Simulation summary

According to HSE06 on r2SCAN+rVV10 geometries, an isolated slab with 8 metal-atom layers built from bulk ferroelectric Pca21 HfO2 in the (110) orientation (polar axis c, at -3% biaxial strain, bare) (remark: not checked against measurements; it may have no barrier to the lower form; only metastable; the k-mesh can miss a band edge) has an E_vac − E_VBM averaged over both surfaces of 6.19 eV, a mean electron affinity of the two faces of 1.38 eV and a computed bandgap (counting any surface states) of 4.81 eV.

According to r2SCAN+rVV10, an isolated slab with 8 metal-atom layers built from bulk ferroelectric Pca21 ZrO2 in the (101) orientation (polar axis c, with 5 H2O taken up on each face per 37 Å² cell) (remark: not checked against measurements; it may have no barrier to the lower form; some molecules are loosely bound and turn easily; sensitive to the arrangement of H; only metastable; the k-mesh can miss a band edge) has an IP of the P+ surface of 3.92 eV, a VBM depth below the vacuum level of the negative polar face of 7.50 eV, an Eea (positively polarised face) of 0.81 eV, an Eea (negatively polarised face) of 4.39 eV and a computed bandgap (counting any surface states) of 3.11 eV.

At the one-shot HSE06 on r2SCAN+rVV10 orbitals and geometries level, a freestanding (101)-oriented rutile SnO2 (P42/mnm) film 6 cation layers thick (with 1 HF taken up on each face per 27 Å² cell) (remark: not checked against measurements; sensitive to the arrangement of H; the k-mesh can miss a band edge) shows an E_vac − E_VBM averaged over both surfaces of 9.26 eV.

According to one-shot HSE06 on r2SCAN+rVV10 orbitals and geometries, a freestanding (101)-oriented rutile TiO2 (P42/mnm) film 6 cation layers thick (2×1 cell, with 1 × (O replaced by 2 F) on each face per 50 Å² cell) (remark: this method missed its lab check; the k-mesh can miss a band edge) has an ionization energy from the bulk VBM averaged over both surfaces of 8.34 eV.

According to one-shot HSE06 on r2SCAN+rVV10 orbitals and geometries, a free-standing (110) slab of tetragonal (P42/nmc) Hf0.5Zr0.5O2 with 4 cation layers (indexed on a 3.6 × 3.6 × 5.2 Å cell, Hf and Zr in alternate planes, with 2 H2O taken up on each face per 26 Å² cell) (remark: this method missed its lab check; sensitive to the arrangement of H; the k-mesh can miss a band edge) has an ionization energy from the bulk VBM averaged over both surfaces of 6.62 eV.

At the one-shot HSE06 on r2SCAN+rVV10 orbitals and geometries level, an isolated slab with 6 metal-atom layers built from bulk ferroelectric Pca21 ZrO2 in the (100) orientation (polar axis c, 1×2 cell, bare, doped with 2 Al for Zr and 1 O vacancy per 51 Å² cell, dopants in the second cation layer) (remark: not checked against measurements; the doped film is only metastable; the k-mesh can miss a band edge) shows an ionization potential (IP) at the face nearest the dopants of 8.19 eV, an E_vac − E_VBM at the far surface of 8.29 eV, a χ (dopant-side surface) of 3.03 eV, an electron affinity of the far surface of 3.13 eV and a computed bandgap (counting any surface states) of 5.16 eV.

According to r2SCAN+rVV10, an M-phase (P21/c) HfO2 (-111) film with 6 layers of metal ions and vacuum on both sides (bare, doped with 2 Sm for Hf and 1 O vacancy per 44 Å² cell, dopants in the outermost cation layer) (remark: not checked against measurements; the k-mesh can miss a band edge; 4f levels left out) has an ionization potential (IP) at the face nearest the dopants of 5.55 eV, an E_vac − E_VBM at the far surface of 6.84 eV, a χ (dopant-side surface) of 1.64 eV, an electron affinity of the far surface of 2.93 eV and a computed bandgap (counting any surface states) of 3.91 eV.

At the r2SCAN+rVV10 level, a freestanding (110)-oriented rutile GeO2 (P42/mnm) film 4 cation layers thick (2×1 cell, with 1 H2O taken up on each face per 36 Å² cell) (remark: the same calculation in HSE06 missed its lab check; sensitive to the arrangement of H; the k-mesh can miss a band edge) shows an ionization energy from the bulk VBM averaged over both surfaces of 7.37 eV.

According to r2SCAN+rVV10, a free-standing (01-11) film of 6 cation layers cut from hexagonal (P-3m1) La2O3 (indexed on a 3.9 × 3.9 × 6.1 Å cell, 2×1 cell, with 1 H2O taken up on each face per 55 Å² cell) (remark: the same calculation in HSE06 missed its lab check; sensitive to the arrangement of H; the k-mesh can miss a band edge) has an ionization energy from the bulk VBM averaged over both surfaces of 5.34 eV.

According to one-shot HSE06 on r2SCAN+rVV10 orbitals and geometries, a freestanding ZnO thin film with (11-20) orientation and 10 cation layers derived from the wurtzite structure (P63mc) (with 3 H2O taken up on each face per 29 Å² cell) (remark: not checked against measurements; some molecules are loosely bound and turn easily; sensitive to the arrangement of H; the k-mesh can miss a band edge) has an E_vac − E_VBM averaged over both surfaces of 6.51 eV, a mean electron affinity of the two faces of 3.56 eV and a computed bandgap (counting any surface states) of 2.94 eV.